fcc Pd by DFT-PBE → DOS within ~0.2 eV of E_F 2.258 states/eV per atom, Fermi velocity averaged over the Fermi surface 2.777 10⁵ m/s, direction-averaged Drude plasma frequency 7.033 eV, ρ_0λ averaged over transport directions 4.355 10⁻¹⁶ Ω m²; vs experiment: plasma energy = 6.5 eV (crystalline, Drude fit)
CaCuP (calcium copper phosphide) (space group P63/mmc, No. 194) by PBE+rVV10L (remark: doubtful) → DOS within ~0.2 eV of E_F 0.095 states/eV per atom
WMoAgAl5 (space group P4/mmm), on the lattice of WMoCuAl5 by DFT-PBEsol → DOS within ~0.2 eV of E_F 0.149 states/eV per atom
B2 CuPd, under 20 GPa pressure by DFT-r2SCAN (remark: doubtful) → DOS within ~0.2 eV of E_F 0.555 states/eV per atom
ordered Ta0.5Nb0.5W (space group Pmmm, No. 47), in the TaW2Mo lattice by DFT-PBEsol → DOS within ~0.2 eV of E_F 0.619 states/eV per atom, Fermi velocity averaged over the Fermi surface 7.344 10⁵ m/s
anti-rutile Ti2N, uniaxial [110] strain of +0.8% by DFT-r2SCAN → DOS within ~0.2 eV of E_F 0.456 states/eV per atom, direction-averaged Drude plasma frequency 3.888 eV, ρ_0λ averaged over transport directions 13.07 10⁻¹⁶ Ω m², total energy per atom referenced to zero strain 0.897 meV atom⁻¹, uniaxial normal stress (compression negative) 2.906 GPa
intermetallic TiWPtCu (space group P4mm, No. 99) by r2SCAN+SOC → DOS within ~0.2 eV of E_F 0.889 states/eV per atom, Fermi velocity averaged over the Fermi surface 2.230 10⁵ m/s
TiP-type ZrAs (space group P63/mmc) by DFT-PBE → DOS within ~0.2 eV of E_F 0.302 states/eV per atom
hcp Hf, under 4 GPa pressure by DFT-PBE → DOS within ~0.2 eV of E_F 0.781 states/eV per atom, Fermi velocity averaged over the Fermi surface 3.614 10⁵ m/s, direction-averaged Drude plasma frequency 4.251 eV, Drude ħω_p (ab-plane component) 4.160 eV, intraband plasma energy for polarisation parallel to the c axis 4.427 eV, ρ_0λ averaged over transport directions 13.60 10⁻¹⁶ Ω m²
intermetallic MoTaW2 (space group P4mm, No. 99), in the TiTaW2 lattice by DFT-r2SCAN → DOS within ~0.2 eV of E_F 0.409 states/eV per atom, Fermi velocity averaged over the Fermi surface 7.308 10⁵ m/s, direction-averaged Drude plasma frequency 7.006 eV, Drude ħω_p (ab-plane component) 7.092 eV, intraband plasma energy for polarisation parallel to the c axis 6.830 eV, ρ_0λ averaged over transport directions 8.979 10⁻¹⁶ Ω m²
MoHfCO (space group P3m1, No. 156), in the HfMoCN lattice by WC → DOS within ~0.2 eV of E_F 0.400 states/eV per atom, Fermi velocity averaged over the Fermi surface 2.485 10⁵ m/s
intermetallic LaCu2 (space group P6/mmm, No. 191) by DFT-PBEsol → DOS within ~0.2 eV of E_F 0.606 states/eV per atom, Fermi velocity averaged over the Fermi surface 5.452 10⁵ m/s, direction-averaged Drude plasma frequency 5.243 eV, Drude ħω_p (ab-plane component) 5.658 eV, intraband plasma energy for polarisation parallel to the c axis 4.295 eV, ρ_0λ averaged over transport directions 10.98 10⁻¹⁶ Ω m²